{"formula": "Hf2TaC2N", "sg": "#156", "case": "v(Hf) (q = 0) defect (next to 3 C and 3 N), pure-element reservoirs, 54-atom supercell", "xc": "DFT-r2SCAN", "formation enthalpy [eV]": 4.36}
{"formula": "Sc5Sb4Se(010)", "sg": "#71", "case": "8.6 Å thick", "xc": "DFT (LDA)", "remark": "doubtful", "density of electronic states g(E) within roughly 0.2 eV on either side of the Fermi level [states/eV per atom]": 0.332}
{"formula": "BaMgAl2", "sg": "#12", "xc": "DFT-HSE06", "calculated band gap [eV]": 0.00}
{"formula": "Ru3Co5Si8", "sg": "#146", "case": "Ru(Co) (q = 0) defect (next to 7 Si), pure-element reservoirs, 32-atom supercell", "xc": "DFT-r2SCAN", "formation enthalpy [eV]": -0.40}
{"formula": "Li2EuGeS4(100)", "sg": "#121", "case": "16.2 Å thick", "xc": "HISS", "remark": "doubtful: it includes the strain energy of another functional's geometry", "specific surface energy [J/m²]": 0.46}
{"formula": "Ti2MnTe6", "sg": "#12", "xc": "rVV10", "bulk modulus [GPa]": 32}
{"formula": "Ir3Co", "sg": "P-6m2", "case": "Al substituting for Co, 1 in 9", "xc": "DFT-r2SCAN", "energy of substitution [eV]": -1.47}
{"formula": "L12 TaCo3", "sg": "#221", "case": "Y(Ta) defect, 1 of 8 replaced", "xc": "PET-OMat-S (machine-learned potential)", "energy of substitution [eV]": 1.72}
{"formula": "TiCu2(100)", "sg": "#63", "case": "3.9 Å thick", "xc": "WC", "remark": "doubtful: it includes the strain energy of another functional's geometry", "specific surface energy [J/m²]": 2.34}
{"formula": "Pd6Ge2Sb", "sg": "#189", "xc": "DFT-HSE06", "remark": "doubtful: it includes the strain energy of another functional's geometry", "formation energy from the elements [eV/atom]": -0.67}
{"formula": "La4Ag2O", "sg": "I4/mmm", "case": "(100) surface, 12.4 Å film", "xc": "DFT-HSE06", "calculated band gap [eV]": 0.00}
{"formula": "BaNb7O9", "sg": "#123", "case": "Cd(Nb) defect (site 1 of 3), 1 of 14 replaced", "xc": "OFR2", "remark": "doubtful", "density of electronic states g(E) within roughly 0.4 eV on either side of the Fermi level [states/eV per atom]": 0.248}